DFT results

According to r2SCAN+rVV10, the reaction HfCp(NMe2)3 → Hf(C5H5)(NMe2)2* + NMe2* (HfCp(NMe2)3 = (cyclopentadienyl)tris(dimethylamido)hafnium) at a full inhibitor layer of isopropanol (bound by iPrOH → C3H7O* + ½ H2; 4.0 per nm²), less one molecule per cell, on clean W(110) (simulation cell cross-section 1.48 nm²) (remark: an unconfirmed saddle; the inhibitors move aside, over an unknown barrier) has a Bader partial charge on the reacting W atom in the transition-state structure of 0.28 e, a Bader partial charge on the reacting Hf atom in the transition-state structure of 2.23 e and a Bader partial charge on the reacting N atom in the transition-state structure of -1.17 e.

At the r2SCAN+rVV10 level, the reaction Hf(OtBu)4 → Hf(OtBu)3* + OtBu* (Hf(OtBu)4 = tetrakis(tert-butoxo)hafnium) on amorphous WO3 with 4.1 OH per nm² (a model of tungsten's native oxide) (1.46 nm² cell) (remark: one patch of a glass that a learned potential made) shows a Bader partial charge on the reacting W atom in the transition-state structure of 3.10 e and a Bader partial charge on the reacting Hf atom in the transition-state structure of 2.64 e.

At the r2SCAN+rVV10 level, the reaction WF6 → WF5* + F* at a full inhibitor layer of aniline (bound by aniline → C6H6N* + ½ H2; 4.5 per nm²), less one molecule per cell, on TiN(100) (clean surface) (simulation cell cross-section 1.78 nm²) shows a Bader partial charge on the reacting W atom in the transition-state structure of 2.48 e and a Bader partial charge on the reacting F atom in the transition-state structure of -0.73 e.